Q: What does r2SCAN give for the beryllium cadmium telluride Be2Cd3Te5 [I-4m2]?
A: The lowest zone-centre optic mode frequency (negative when imaginary) is 29.80 1/cm, the average electronic part of the relative permittivity is 7.346 and the long-wavelength index of refraction (isotropic average) is 2.710.

Task: estimate the PBEsol result for CaLaRh2 [Fm-3m].
Answer: lowest zone-centre optic mode frequency (negative when imaginary) 76.26 1/cm, EPC constant λ 0.278 and electronic MFP λe (T = 300 K) 9.307 nm